Calculated properties

## near-interface V_Al, SiO2 on the polar faces of Al0.25Ga0.75N, 3.9 Å into Al0.25Ga0.75N from interface 2, N-face Al0.25Ga0.75N (000-1) / SiO2, 4-fold N coordination
HISS results
remark: one site in one model; not converged with the cell's size; an unsure charge correction; the same calculation in HSE06 missed its lab check
thermodynamic charge transition level ε(-2/-3) referenced to the Al0.25Ga0.75N valence band maximum: 2.57 eV